| Compound | Space group | System | Method | Remark | E$_{form}$ [eV] |
|---|---|---|---|---|---|
| Sn$_3$Ca$_9$O$_2$ | P$\bar{3}$m1, No. 164 | neutral O vacancy, 28 atoms per supercell, pure elements as reference | r2SCAN | - | 7.02 |
| Co$_9$B$_2$Si$_4$ | I$\bar{4}$2m, No. 121 | neutral Co vacancy (4-fold site), 30 atoms per supercell, pure elements as reference | PBEsol | - | 1.22 |
| Cd$_6$S$_2$SeTe$_3$ | P3m1, No. 156 | neutral S vacancy (site 2 of 2), 36 atoms per supercell, pure elements as reference | HSE06 | - | 2.99 |
| TiNb$_3$C$_2$Ge$_2$ | P3m1, No. 156 | neutral C self-interstitial, 32 atoms per supercell, pure elements as reference | r2SCAN | - | 1.14 |
| WMo3S7Te | Pm | neutral S vacancy (site 7 of 7), 24-atom cell, from the pure elements | MACE-MPA-0+D3(BJ) (machine-learned potential) | - | 3.14 |
| InNi$_6$Sb | P$\bar{6}$m2, No. 187 | neutral In antisite on the Ni site (site 2 of 2), 24 atoms per supercell, pure elements as reference | PBEsol | - | 1.25 |
| Al$_{12}$V | Im$\bar{3}$, No. 204 | neutral Al self-interstitial, supercell size: 52 atoms, chemical potential limit: Al-rich | PBEsol | doubtful | 1.69 |
| Sr2Ir5Ge4 | Fmmm | neutral Sr vacancy, 33-atom cell, from the pure elements | HSE06 | doubtful: it includes the strain energy of another functional's geometry | 3.47 |
| Ca9In4N | P-1 | neutral Ca vacancy (13-fold site), 28-atom cell, from the pure elements | PET-OMAD-S (machine-learned potential) | - | 1.47 |
| Zn$_6$CdO$_7$ | C2, No. 5 | neutral H in an interstitial position, 28 atoms per supercell, pure elements as reference | PBEsol | - | 0.54 |
| PdRhBa$_6$ | C2/m, No. 12 | neutral Pd vacancy, 32 atoms per supercell, pure elements as reference | r2SCAN | - | 1.17 |
| PtHfS$_4$ | P$\bar{3}$m1, No. 164 | neutral S antisite on the Pt site, 24 atoms per supercell, pure elements as reference | HSE06+D3(BJ) | doubtful: it includes the strain energy of another functional's geometry | 3.24 |
| Mg5LaAg4 | P4/mmm | neutral Ag-on-Mg antisite (site 2 of 3), 40-atom cell, from the pure elements | MACE-MPA-0 (machine-learned potential) | - | 0.05 |
| MgSr$_3$P | Pm$\bar{3}$m, No. 221 | neutral Mg antisite on the Sr site, 40 atoms per supercell, pure elements as reference | HSE06 | doubtful: it includes the strain energy of another functional's geometry | 1.22 |
| GeSi$_4$C$_4$Sn | I$\bar{4}$, No. 82 | neutral Si antisite on the Sn site, 40 atoms per supercell, pure elements as reference | r2SCAN | - | -0.97 |
| AuRbCsP | P2$_1$/m, No. 11 | neutral H in an interstitial position, 32 atoms per supercell, pure elements as reference | PBEsol | - | 0.57 |